First-principles data

As1 Ga1 [F-43m, cubic], Tl on Ga's site at the extrinsic stacking fault on (111), 0 charge state, referenced to the corresponding site in the bulk by r2SCAN (VASP) (remark: not checked against measurements) → relative defect energy ΔE at a cubic (k) site 1.2 Å from the fault mid-plane towards the anion-polar face 0.000 eV, E_seg (hexagonal stacking, 2.0 Å from the fault midplane toward the cation face) -0.033 eV, site energy at 4.5 Å from the fault center toward the anion face (hexagonal stacking) -0.033 eV, E_seg (cubic stacking, 5.3 Å from the fault midplane toward the cation face) -0.006 eV, E_seg (cubic stacking, 8.6 Å from the fault midplane toward the cation face) 0.002 eV
Si [P63/mmc], Ga on Si's site at the I3 (T2) stacking fault on (0001), charge -1, relative to its site in the bulk by PBEsol on rescaled r2SCAN geometries (VASP) (remark: not checked against measurements) → E_seg (hexagonal stacking, 1.2 Å from the fault midplane) 0.006 eV, site energy at 2.0 Å from the fault center (cubic stacking) 0.025 eV, E_seg (hexagonal stacking, 5.1 Å from the fault midplane) 0.005 eV
C1 Si1 [F-43m, cubic], interstitial He at the intrinsic stacking fault on (111), q = 0, with respect to the lowest-energy site in the bulk by r2SCAN (VASP) (remark: not checked against measurements) → relative defect energy ΔE at a site with 3 silicon and 3 carbon neighbours, 1.2 Å from the fault mid-plane on the cation-face side -0.566 eV, defect site energy at a distance of 1.4 Å from the central plane of the fault in the anion-face direction (coordination: 3 Si, 3 C) -0.577 eV, relative energy of the site coordinated by 4 Si, 4.1 Å from the fault centre towards the anion-terminated face 0.006 eV, relative energy of the site coordinated by 4 C, 11.0 Å from the fault centre towards the anion-terminated face 0.525 eV, relative energy of the site coordinated by 4 Si, 11.6 Å from the fault centre towards the anion-terminated face 0.000 eV, relative energy of the site coordinated by 4 C, 13.5 Å from the fault centre towards the anion-terminated face 0.524 eV
Al1 P1 [F-43m, cubic], Ga on Al's site at the intrinsic stacking fault on (111), 0 charge state, referenced to the corresponding site in the bulk by r2SCAN (VASP) (remark: not checked against measurements) → E_seg (hexagonal stacking, 0.4 Å from the fault midplane toward the cation face) 0.009 eV, site energy at 2.8 Å from the fault center toward the anion face (hexagonal stacking) 0.002 eV, E_seg (cubic stacking, 3.6 Å from the fault midplane toward the cation face) 0.008 eV, relative defect energy ΔE at a cubic (k) site 5.9 Å from the fault mid-plane towards the anion-polar face 0.001 eV, E_seg (cubic stacking, 9.9 Å from the fault midplane toward the cation face) 0.000 eV
Al3 Sc1 [Pm-3m, cubic], W on Sc's site at the coherent twin boundary on (111), reflection twin boundary, value at this site minus that at its bulk site by r2SCAN (VASP) (remark: not checked against measurements; the reference site may not be converged) → site energy ΔE for 12-fold Al coordination, 0.0 Å from the central plane of the planar defect 0.043 eV, site energy ΔE for 12-fold Al coordination, 2.3 Å from the central plane of the planar defect -0.103 eV, site energy ΔE for 12-fold Al coordination, 4.7 Å from the central plane of the planar defect 0.071 eV
GaSb [F-43m], C on Sb's site at the antiphase boundary on (110), charge -1, relative to its site in the bulk by r2SCAN (VASP) (remark: not checked against measurements) → E_site at d = 1.2 Å from the fault center (neighbors: 3 Ga, 1 Sb) 0.201 eV, site energy ΔE for 4-fold Ga coordination, 3.2 Å from the central plane of the planar defect -0.006 eV, site energy ΔE for 4-fold Ga coordination, 5.4 Å from the central plane of the planar defect -0.002 eV
GaP [F-43m], Si on P's site at the antiphase boundary on (110), after sliding sideways from the ideal structure, charge -1, relative to its site in the bulk by r2SCAN (VASP) (remark: not checked against measurements; the reference site may not be converged) → E_site at d = 1.0 Å from the fault center (neighbors: 1 P, 3 Ga) -0.522 eV, site energy ΔE for 4-fold Ga coordination, 2.9 Å from the central plane of the planar defect 0.075 eV, site energy ΔE for 4-fold Ga coordination, 4.8 Å from the central plane of the planar defect -0.023 eV, site energy ΔE for 4-fold Ga coordination, 6.8 Å from the central plane of the planar defect 0.050 eV
Ge [Fd-3m, cubic], interstitial Ag at the intrinsic stacking fault on (111), q = +1, with respect to the lowest-energy site in the bulk by r2SCAN (VASP) (remark: not checked against measurements) → site energy ΔE for 6-fold Ge coordination, 0.1 Å from the central plane of the planar defect 0.075 eV, site energy ΔE for 6-fold Ge coordination, 1.6 Å from the central plane of the planar defect -0.260 eV, site energy ΔE for 4-fold Ge coordination, 4.5 Å from the central plane of the planar defect -0.023 eV, site energy ΔE for 4-fold Ge coordination, 5.3 Å from the central plane of the planar defect -0.014 eV, site energy ΔE for 4-fold Ge coordination, 11.1 Å from the central plane of the planar defect 0.001 eV